Within WC, In2Pb7 (P-31m) (on the lattice of In2Sn7) is found to have a DOS near E_F (about ±0.2 eV) of 0.404 states/eV per atom.